Computed values

InGa<sub>3</sub>AsSb<sub>3</sub> [Cm, No. 8], neutral V<sub>In</sub>, 32-atom supercell by DFT-PBEsol -> density of states within about 0.4 eV of the Fermi level 0.407 states/eV per atom
Ti<sub>4</sub>Cu<sub>2</sub>O [Fd-3m, No. 227] by r2SCAN+D3(BJ) -> density of states within about 0.4 eV of the Fermi level 0.624 states/eV per atom, spin polarisation near the Fermi level -21.24 %, largest spin moment on one atom 0.404 μB